Calculations on the short-circuited Ru(0001)/Pca2_1-Hf0.5Zr0.5O2(111)/Ru(0001) heterostructure (6 cation planes thick, ordered alloy, hcp Ru strained to fit the film, abrupt single-domain model, polarization counted from cubic fluorite, with 1/2 O removed for each outermost cation at its top interface, polarized toward the top interface, at the interface that the polarization points away from) with r²SCAN+rVV10 (remark: not checked against measurements) yield a number of contacts per unit area between film O and electrode Ru atoms of 11.0 per nm², a shortest O(film)–Ru(electrode) distance of 1.98 Å, an average O–Ru contact length (O in the film, Ru in the electrode) of 2.19 Å, a number of contacts per unit area between film Zr and electrode Ru atoms of 17.7 per nm², a shortest Zr(film)–Ru(electrode) distance of 2.93 Å and an average Zr–Ru contact length (Zr in the film, Ru in the electrode) of 3.42 Å. With r²SCAN+rVV10, we obtain for a shorted SrRuO3(001)/PbTiO3(001)/SrRuO3(001) MFM stack (tetragonal P4mm ferroelectric, RuO2 electrode termination) (17 cation planes thick, ending in PbO, cubic perovskite SrRuO3 strained to fit the film, abrupt single-domain model, at the interface that the polarization points away from) (remark: not checked against measurements) a number of contacts per unit area between film O and electrode Ru atoms of 6.6 per nm², a shortest O(film)–Ru(electrode) distance of 1.93 Å and an average O–Ru contact length (O in the film, Ru in the electrode) of 1.93 Å. With r²SCAN+rVV10, we obtain for a shorted SrRuO3(001)/BaTiO3(001)/SrRuO3(001) MFM stack (tetragonal P4mm ferroelectric, RuO2 electrode termination) (9 cation planes thick, ending in BaO, cubic perovskite SrRuO3 strained to fit the film, abrupt single-domain model, polarity named as it started, at the interface that the polarization points away from) (remark: not checked against measurements; the film lost most of its polarization as it relaxed) a number of contacts per unit area between film O and electrode Ru atoms of 6.4 per nm², a shortest O(film)–Ru(electrode) distance of 2.01 Å, an average O–Ru contact length (O in the film, Ru in the electrode) of 2.01 Å, a number of contacts per unit area between film Ba and electrode O atoms of 25.4 per nm², a shortest Ba(film)–O(electrode) distance of 2.85 Å and an average Ba–O contact length (Ba in the film, O in the electrode) of 2.85 Å.